{"formula": "ilmenite NiTiO3", "sg": "R-3", "case": "Pb substituting for Ti, 1 in 8", "xc": "DFT (LDA)", "remark": "not the ground state", "net spin moment of the cell [μB]": 16, "largest spin moment on one atom [μB]": 1.500}
{"formula": "(101) MgIn2Po4 surface", "sg": "I-42m, #121", "case": "5.7 Å thick", "xc": "hybrid DFT (HSE06)", "theoretical band gap [eV]": 1.40}
{"formula": "Ta2Ni5", "sg": "C2/c, #15", "case": "neutral point defect Ta_i, Ni-rich limit, 28-atom supercell", "xc": "r2SCAN+rVV10", "formation energy [eV]": 6.09}
{"formula": "SiO2", "sg": "P1, #1", "case": "point defect H_O (site 3 of 8), on 1 of 32 sublattice sites", "measured": "undoped SiO2 (amorphous, fused silica): band gap = 9.0 eV (298 K)", "xc": "hybrid DFT (HSE06)", "theoretical widest gap near the Fermi level [eV]": 3.244, "theoretical gap between filled and empty levels [eV]": 3.118, "net spin moment of the cell [μB]": 1, "largest spin moment on one atom [μB]": 0.148}
{"formula": "LaScGeO5", "sg": "C2/c, #15", "case": "point defect Zr_La, on 1 of 4 sublattice sites", "xc": "hybrid DFT (HSE06)", "substitution energy [eV]": 2.84}
{"formula": "IrIn2", "sg": "Fm-3m, #225", "xc": "DFT (LDA)", "Poisson's ratio (Hill average)": 0.384, "longitudinal speed of sound in a polycrystal [km/s]": 3.962, "transverse speed of sound in a polycrystal [km/s]": 1.720, "elastic Debye temperature [K]": 210.3}
{"formula": "Fr2RbScF6", "sg": "Fm-3m, #225", "case": "point defect Zr_Sc, on 1 of 4 sublattice sites", "xc": "DFT (PBEsol)", "remark": "doubtful", "net spin moment of the cell [μB]": 0.479, "largest spin moment on one atom [μB]": 0.359}
{"formula": "AsSBr", "sg": "P21/m, #11", "case": "2D sheet, 2-layer slab", "xc": "PET-OMAD-S+D3(BJ) (machine-learned potential)", "cleavage energy [J/m²]": 0.40}